Computed values

trigonal AgYCa2AsBr5 (P-3m1)
functional: TASK
excess of the minimum direct energy gap over Eg (DFT, TASK functional): 0.28 eV

zinc-blende BP (F-43m)
functional: TASK
excess of the minimum direct energy gap over Eg (DFT, TASK functional): 2.08 eV

monoclinic InBe2Si2N5 (C2)
functional: TASK
excess of the minimum direct energy gap over Eg (DFT, TASK functional): 0.19 eV

rhombohedral Co8V5Ti3Li3Si8 (R3m)
functional: TASK
excess of the minimum direct energy gap over Eg (DFT, TASK functional): 0.00 eV

trigonal Al2ZnMgO5 (P3m1)
functional: TASK
excess of the minimum direct energy gap over Eg (DFT, TASK functional): 0.00 eV

6H-BaGeO3
functional: TASK
excess of the minimum direct energy gap over Eg (DFT, TASK functional): 0.00 eV

rhombohedral Sn3Al5Ir8W2Ta6Li3 (R3m)
functional: TASK
excess of the minimum direct energy gap over Eg (DFT, TASK functional): 0.02 eV

rhombohedral Sn5Ga3Co8Ta8Li3 (R3m)
functional: TASK
excess of the minimum direct energy gap over Eg (DFT, TASK functional): 0.00 eV